Computed values

Compound	Symmetry	Case	Functional	Result
akimotoite (MgSiO3)	R-3	+2.25% shear strain between [11-20] and [0001]	DFT-PBEsol	lowest zone-centre optic mode frequency (negative when imaginary) 276.9 cm⁻¹
tetragonal NiCu4	I4/m	on the lattice of TiCu4	DFT-r2SCAN	lowest zone-centre optic mode frequency (negative when imaginary) 135.2 cm⁻¹
Al2AsSb	R3m	-1% uniaxial strain along [11-20]	DFT-r2SCAN	lowest zone-centre optic mode frequency (negative when imaginary) 63.55 cm⁻¹; isotropic average of the lattice thermal conductivity tensor at room temperature 46.65 W/mK; 300 K lattice thermal conductivity (LTC) transverse to the c axis 50.03 W/mK; lattice thermal conductivity parallel to c (300 K) 39.88 W/mK; lattice thermal conductivity (κxx + κyy + κzz)/3 at room temperature with one isotope per element 47.72 W/mK
orthorhombic NaBF4	-	at 4.5 GPa	DFT-PBEsol	lowest zone-centre optic mode frequency (negative when imaginary) 30.05 cm⁻¹
cubic MgHf3C4	Pm-3m	-	DFT-HSE06	lowest zone-centre optic mode frequency (negative when imaginary) 123.0 cm⁻¹
MgCdSTe	P3m1	-0.5% uniaxial strain along [0001]	PET-OMat-S+D3(BJ) (machine-learned potential)	lowest zone-centre optic mode frequency (negative when imaginary) 33.33 cm⁻¹
S	P3221	+2.4% shear strain between [1-100] and [11-20]	HSE06+D3	lowest zone-centre optic mode frequency (negative when imaginary) 18.33 cm⁻¹
monoclinic Na2SnMg2Te4	C2/m	-	DFT-r2SCAN	lowest zone-centre optic mode frequency (negative when imaginary) -47.61 cm⁻¹